PtSi (Pnma, #62), free-standing [010] nanowire (d = 0.46 nm), longitudinal transport at 300 K, one 4-atom Pt2Si2 unit per period; RPBE on rescaled r2SCAN geometries (remark: not checked against measurements; the relaxation wasn't fully converged; functionals differ widely on its moments; its moments gain little, and may vanish with more k-points); Sharvin conductance at a Fermi-level offset of -0.2 eV: 2.49 G₀; Sharvin conductance at a Fermi-level offset of -0.1 eV: 2.55 G₀; Sharvin conductance at a Fermi-level offset of +0.1 eV: 3.29 G₀; Sharvin conductance at a Fermi-level offset of +0.2 eV: 3.50 G₀